[DFT (r2SCAN)] platinum palladium silicide (PtPdSi) (space group Amm2, orthorhombic), (010) surface plane, 9.3 Å slab (remark: doubtful: the cells may differ in a second way, such as a distortion that only some of them made, so their differences needn't come from the stated change): work function = 4.8 eV
[rev-vdW-DF2] palladium indium antimonide (Pd12In3Sb) (space group P4/mmm, tetragonal), neutral In vacancy (VIn) (site 2 of 2), supercell of 32 atoms: density of states within about 0.4 eV of the Fermi level = 0.757 states/eV per atom